Simulation summary

Task: estimate the r2SCAN+rVV10 result for Im-3m Li(100) on P-3m1 PtTe2(0001).
Answer: work of separation per unit area 1.31 J/m², shortest nearest-neighbor distance across the interface 2.56 angstrom and contact potential difference (CPD) -1.50 eV

Task: estimate the r2SCAN+rVV10 result for P41212 TeO2(110) on R-3m Bi2Te3(0001).
Answer: work of separation per unit area 0.180 J/m², shortest nearest-neighbor distance across the interface 3.36 angstrom and interface dipole (ID) 0.121 eV

Task: estimate the r2SCAN+rVV10 result for Pd₃Sn(110) on a Hf₅Si₃(10-10) substrate.
Answer: work of separation per unit area 4.47 J/m², shortest nearest-neighbor distance across the interface 2.41 angstrom and contact potential difference (CPD) 0.643 eV

Q: What does r2SCAN+rVV10 give for PtGeSe(010) on a TiCoSb(110) substrate, lattice match 2?
A: The work of separation per unit area is 1.57 J/m², the shortest nearest-neighbor distance across the interface is 2.29 angstrom and the interface dipole (ID) is 1.16 eV.

Task: estimate the r2SCAN+rVV10 result for BaZrO₃(100) on a PbS(100) substrate.
Answer: work of separation per unit area 1.30 J/m², shortest nearest-neighbor distance across the interface 2.68 angstrom and interface dipole (ID) -0.285 eV

Task: estimate the r2SCAN+rVV10 result for Pm-3n Nb3Pt(110) on Ima2 Ca2Al2O5(010) (remark: this method failed a lab check: work of separation).
Answer: work of separation per unit area 2.26 J/m²

Q: What does r2SCAN+rVV10 give for CoSi₂(110) on a CsF(110) substrate (remark: this method failed a lab check: work of separation)?
A: The work of separation per unit area is 0.428 J/m².

Task: estimate the r2SCAN+rVV10 result for Ag₂GeO₃(010) on a MgSb₂O₆(101) substrate.
Answer: work of separation per unit area 1.84 J/m², shortest nearest-neighbor distance across the interface 1.79 angstrom and interface dipole (ID) -0.0946 eV

Q: What does r2SCAN+rVV10 give for Al(111) on an YAg(111) substrate?
A: The work of separation per unit area is 2.14 J/m², the shortest nearest-neighbor distance across the interface is 2.56 angstrom and the contact potential difference (CPD) is 0.752 eV.

Task: estimate the r2SCAN+rVV10 result for SrSn₂As₂(0001) on a CuSe₂(010) substrate.
Answer: work of separation per unit area 0.466 J/m², shortest nearest-neighbor distance across the interface 3.10 angstrom and contact potential difference (CPD) -1.38 eV

Q: What does r2SCAN+rVV10 give for Fm-3m Pt(100) on R-3m NaInS2(10-14) (remark: this method failed a lab check: work of separation)?
A: The work of separation per unit area is 1.80 J/m².

Q: What does r2SCAN+rVV10 give for Im-3m Na(110) on Pnma TaVO5(100) (remark: this method failed a lab check: work of separation)?
A: The work of separation per unit area is 1.30 J/m².